Simulation summary

1. wurtzite AlN, Mo on the Al site (Mo_Al), charge +1, spin 1, about C3v symmetry, nucleus: N with 3 Al at 1.90 to 1.92 Å and 1 Mo at 1.96 Å, 1.96 Å from the atom with the most spin, mean of 3 alike: PBEsol on HSE06 geometries isotropic ¹⁴N hfcc -1.75 MHz, ¹⁴N dipolar HFCC A_dip (A∥ = A_iso + 2A_dip) 1.32 MHz, ¹⁴N quadrupole coupling constant e²qQ/h -0.44 MHz, Voronoi spin population of the atom 0.083 electrons
2. wurtzite GaN (P63mc), Ru on Ga's site, charge -1, spin 2, about Cs symmetry, nucleus: N with 3 Ga at 1.89 to 1.91 Å and 1 Ru at 2.16 Å, 2.16 Å from the atom with the most spin: HSE (remark: the ground state is unsure) isotropic ¹⁴N hfcc 5.11 MHz, ¹⁴N dipolar HFCC A_dip (A∥ = A_iso + 2A_dip) 0.80 MHz, ¹⁴N quadrupole coupling constant e²qQ/h -0.91 MHz, electric field gradient asymmetry parameter 0.52, Voronoi spin population of the atom 0.155 electrons, net s-electron spin within the atom's projector augmented-wave sphere 0.008 electrons
3. h-BN (P63/mmc), Be on B's site next to C on N's site, at the measured lattice, charge 0, spin 1, about C2v symmetry, nucleus: N with 2 B at 1.41 to 1.42 Å and 1 Be at 1.51 Å, 2.75 Å from the atom with the most spin, mean of 2 alike: r2SCAN on HSE06 geometries (remark: the ground state is unsure; in a test radical the isotropic part was over 25% off the all-electron value) isotropic ¹⁴N hfcc 4.24 MHz, ¹⁴N dipolar HFCC A_dip (A∥ = A_iso + 2A_dip) 1.37 MHz
4. β-Si3N4, complex of Ti on the Si site and C on the Si site (Ti_Si–C_Si), charge +1, spin 1/2, about C1 symmetry, nucleus: N with 2 Si at 1.72 Å, with the most spin: PBEsol on HSE06 geometries isotropic ¹⁴N hfcc 17.0 MHz, ¹⁴N dipolar HFCC A_dip (A∥ = A_iso + 2A_dip) 30.9 MHz, ¹⁴N quadrupole coupling constant e²qQ/h 4.18 MHz, Voronoi spin population of the atom 0.653 electrons
5. sinoite (Si2N2O), complex of B on the Si site and Al on the Si site (B_Si–Al_Si), charge +1, spin 3/2, about C1 symmetry, nucleus: N with 2 Si at 1.77 Å and 1 Al at 1.90 Å, 2.99 Å from the atom with the most spin: HSE isotropic ¹⁴N hfcc 7.96 MHz, ¹⁴N dipolar HFCC A_dip (A∥ = A_iso + 2A_dip) 12.1 MHz, ¹⁴N quadrupole coupling constant e²qQ/h 4.56 MHz, electric field gradient asymmetry parameter 0.34, Voronoi spin population of the atom 0.767 electrons, net s-electron spin within the atom's projector augmented-wave sphere 0.018 electrons